DFT results

formula & symmetry & theory & calculated excess of the least direct gap over the band gap, by the optimally tuned hybrid [eV] \\
\hline
matlockite-type PbIF & - & an optimally tuned hybrid (PBE-based, with a spin-orbit correction) & 0.00 \\
Rb2TlH3S3 & Cm & an optimally tuned hybrid (PBE-based, with a spin-orbit correction) & 0.58 \\
hexagonal KCuSe & P6₃/mmc & an optimally tuned hybrid (PBE-based, with a spin-orbit correction) & 0.00 \\
monoclinic Ba₂TaN₃ & C2/c & an optimally tuned hybrid (PBE-based, with a spin-orbit correction) & 0.01 \\
orthorhombic ordered CsBr₁.₅Cl₁.₅ & Pmc2₁ & an optimally tuned hybrid (PBE-based, with a spin-orbit correction) & 0.07 \\
orthorhombic CsCuZrS₃ & Cmcm & an optimally tuned hybrid (PBE-based, with a spin-orbit correction) & 0.00 \\
AgAlGeSe4 & I-4 & an optimally tuned hybrid (PBE-based, with a spin-orbit correction) & 0.00 \\
orthorhombic BaSb₂Xe₅F₂₂ & Fmmm & an optimally tuned hybrid (PBE-based, with a spin-orbit correction) & 0.13 \\